Computed values

When MgGa2 (space group P63/mmc, No. 194) is calculated with r2SCAN, the absorption of a small sphere in water (400 to 700 nm) is 5.7 μm²/μm³ and the absorption of a small sphere in water (700 to 1350 nm) is 2.6 μm²/μm³.
When BaAuSn4 (space group Cmcm) is calculated with r2SCAN, the absorption of a small sphere in water (400 to 700 nm) is 13 μm²/μm³ and the absorption of a small sphere in water (700 to 1350 nm) is 3.8 μm²/μm³.